compound, symmetry, theory, E_form [eV atom⁻¹]
tetragonal yttrium rhodium nickel boride (YRh2NiB), P4/mmm, r2SCAN, -0.7